DFT results

According to PBE, $\mathrm{Zn_{Ga}}$ in Ca1 Ga1 Ge1 H1 in P3m1 (1 of 9 replaced) (remark: doubtful) has a substitutional energy of 0.4 eV. At the LDA level, $\mathrm{P_{Sn}}$ in C4 Si3 Sn1 in P$\bar{4}$3m (1 of 4 replaced) (remark: doubtful) shows a cell spin magnetic moment of 0.003 Bohr magnetons and a largest on-site spin moment of 0.000 Bohr magnetons.